First-principles data

β-phase Si3N4 (0001) surface with areal densities of 6.0 NH2/nm² and 6.0 NH/nm², band of the antisymmetric C-H stretch of CH2 bonded to two C (one mode per cell) at the reacting site after the step N-H* + Ru(EtCp)(dmpd) → N-Ru(EtCp)* + Hdmpd (dmpd = 2,4-dimethylpentadienyl), A_cell = 1.5 nm² / r2SCAN+rVV10 (remark: not checked against measurements; the product may have lower forms) / integrated IR absorption intensity per cell, polarised along the surface normal: 3.4 km/mol
B4 zinc oxide, Ni_{i}, q = +2, 2 unpaired e⁻, directional avg., excl. free-carrier scattering / HSE06 (partly with r2SCAN force constants) + T-matrix and Boltzmann transport (remark: the same calculation in r2SCAN missed its lab check on dopants that give free carriers; the defect's scattering is probably a little low; leaves out scattering by the defect's spin or reorientation) / lattice contribution to the thermal conductivity at 300 K with 1 × 10¹⁷ defects per cm³: 54.1 W/(m K) / lattice thermal conductivity at 300 K for a defect concentration of 1 × 10¹⁸ cm⁻³: 53.6 W/(m K) / lattice thermal conductivity κl (300 K, 1e19 defects/cm³): 49.7 W/(m K) / phonon thermal conductivity at 300 K and a defect density of 1 × 10²⁰ cm⁻³: 33.6 W/(m K) / phonon heat conductivity for 1 × 10²¹ defects per cubic centimeter at 300 K: 14.4 W/(m K)
reaction Al(C2H5)(Cp)* → Al(Cp)* + C2H5* on Al-terminated D023-ZrAl3(110) / harmonic transition-state theory on rev-vdW-DF2 (remark: this method missed its lab check on barriers; no saddle, as the path falls straight to the products) / log₁₀ of the forward rate constant kf (s⁻¹) at 200 °C: 12.8 / log₁₀ of the forward rate constant kf (s⁻¹) at 300 °C: 12.8 / log₁₀ of the forward rate constant kf (s⁻¹) at 400 °C: 12.7 / base-10 logarithm of the per-site reverse rate constant in s⁻¹ at 300 °C and unit coverages: 11.1
(101)-oriented alpha-cristobalite SiO2 with a silanol number of 4.9 OH/nm2 (all single silanols), reaction O-SiHCl2* + H2O → O-SiCl2(OH)* + H2 (co-reactant's ligand exchange; following O-H* + SiHCl3 → O-SiHCl2* + HCl; the grafted Si is bonded to one O of the surface), lateral cell size 1.63 nm² / HSE06-D3(BJ)//r2SCAN+rVV10 with a CCSD(T) cluster correction (remark: not checked against measurements) / adsorption energy E_ads of the reactant (negative = exothermic): -0.68 eV / energy of reaction ΔEr (reactants and products both separated): -1.16 eV / E(adsorbed products before desorption) − E(separated reactants): -1.24 eV / energy of desorption of the volatile reaction product: 0.07 eV